Calculated properties

the gas-phase dissociative electron attachment e⁻ + MoO(OH)2 → MoO(OH) + OH⁻ by PBE0-D3(BJ)//ωB97X-D3(BJ) (remark: not checked against measurements; a ground state's spin is unsure) → 0 K thermochemical limit for the reaction 2.70 eV
gas-phase dissociative ionization e⁻ + Nb(NtBu)H2 → NbH2 + NtBu⁺ (rearranged) + 2 e⁻ by CCSD(T)//ωB97X-D3(BJ) (remark: not checked against measurements; some of this molecule's thresholds have a large triples correction) → 0 K thermochemical limit for the reaction 12.14 eV
gas-phase dissociative electron attachment e⁻ + AlCl2(OMe) → AlCl(OMe) + Cl⁻ by CCSD(T)//ωB97X-D3(BJ) (remark: not checked against measurements) → 0 K thermochemical limit for the reaction 1.51 eV
gas-phase EI fragmentation pathway ZnCl(OAc) + e⁻ → Zn(OAc) + Cl⁺ + 2e⁻ by PBE0-D3(BJ)//ωB97X-D3(BJ) (remark: not checked against measurements) → 0 K thermochemical limit for the reaction 17.35 eV